Simulation summary

We ran r2SCAN+rVV10 on CaHfBi2 in R3m and found that its Ca 3d partial density of states at the Fermi level per eV per Ca atom is 0.16, its Hf 5d partial density of states at the Fermi level per eV per Hf atom is 0.47, its Bi 6s partial density of states at the Fermi level per eV per Bi atom is 0.002 and its Bi 6p partial density of states at the Fermi level per eV per Bi atom is 0.15. We ran r2SCAN meta-GGA on Sr3Pd2Ag2Ge4 in Immm and found that its interband contribution to ε2 at 3 eV is 6.3 and its interband contribution to ε2 at 5 eV is 8.2. We ran r2SCAN meta-GGA on La2Pt4Al3Si in P-4m2 and found that its V/N is 19 Å³/atom. We ran r2SCAN meta-GGA on Pt3CuSn in C2/c and found that its number of electrons in occupied 5d states per Pt atom is 9.1, its normalized first moment of the occupied Pt 5d projected density of states about EF is -3.31 eV, its number of electrons in occupied 3d states per Cu atom is 9.7, its normalized first moment of the occupied Cu 3d projected density of states about EF is -2.56 eV, its number of electrons in occupied 5s states per Sn atom is 1.3 and its normalized first moment of the occupied Sn 5s projected density of states about EF is -8.82 eV.